Calculated properties

Compound	Space group	System	Theory	Remark	Result
an isolated pair of neutral Ni and W atoms	-	lowest electronic state found, relative to the separate atoms	scalar-relativistic CCSD(T)	not checked against measurements	interaction potential at an internuclear distance of 0.35 Å 7394.2 eV; interaction potential at an internuclear distance of 0.8 Å 396.5 eV
Mo	Im-3m	diffusion of interstitial Br, P_HBr = P_H2 = 1 bar, hypothetical dilute solution with compound formation suppressed	r²SCAN+rVV10 + harmonic transition-state theory on rescaled r²SCAN geometries and vibrations	not checked against measurements; the small cell strains the interstitial, raising its energy; the small cell strains the saddle, raising its energy; rough, as the barrier is comparable to kT	log10 P (permeability in atoms/m/s, T = 100 °C) -107.3; log10 P (permeability in atoms/m/s, T = 400 °C) -52.2; log10 P (permeability in atoms/m/s, T = 800 °C) -26.6
gas-phase dissociative ionization e⁻ + Rh(MeCp)(CO)2 → Rh(MeCp)(CO) + CO⁺ + 2 e⁻	-	-	r²SCAN-D4//ωB97X-D3(BJ)	not checked against measurements; a ground state's spin is unsure	thermochemical threshold at 0 K 16.40 eV
one CO molecule on free-standing monolayer h-BN with a triangular nine-atom hole (six B and three N) whose 9 rim atoms each carry one H	-	in its physisorption well on the way out	HSE06-D3(BJ) on r²SCAN+rVV10 geometries	-	computed electronic bandgap at the Gamma point (periodic sheet, 96 atoms) 5.17 eV